Simulation summary

Crystal & Space group & Case & Functional & Remark & Result \\
\hline
a Ga vacancy near the interface of Al2SiO5 on GaN(0001) & - & 4.1 Å into the GaN from interface 2, the N face, (000-1), of GaN against Al2SiO5, at a site bonded to 4 N, Fermi level at the VBM of GaN, against α-Ga & HISS & one site in one model; the defect moves or rebonds away from this site; not converged with the cell's size; a hybrid's energy for a metal is a doubtful reference; not checked against measurements & defect formation energy E$_{f}$ for q = +3 4.04 eV; defect formation energy E$_{f}$ for q = +2 5.28 eV \\
am-Ga$_{2}$O$_{3}$ & - & O atom (bonded to 2 Ga; 3.21 Å from the defect) at interstitial H (charge +1; as a hydroxyl; nearest metals Ga at 2.4 Å, Ga at 2.7 Å, Ga at 3.1 Å, Ga at 3.3 Å and Ga at 3.3 Å) & r2SCAN & such values missed their lab check; a learned potential made the glass & ¹⁷O QCC (C_Q) 5.66 MHz; asymmetry η$_{Q}$ of the quadrupole coupling tensor 0.80 \\
C & Fd$\bar{3}$m & substitutional S (S$_{C}$), -1 charge state, S = 1/2, near-C2v symmetry & DD-PBE0 on HSE06 geometries & probably depends on the cell's size & total carbon spin population 0.74 electrons; total sulfur spin population 0.26 electrons \\
transition state of the gas-phase abstraction Ru(C2H5)Cp(CO)2 + O → Ru(C2H4)Cp(CO)2 + OH & - & on the triplet surface & ωB97X-D3(BJ) & - & breaking C–H bond length 1.23 Å; breaking-bond C-H MBO 0.67; length of the forming O–H bond 1.32 Å; BO_Mayer(O–H) of the forming bond 0.38 \\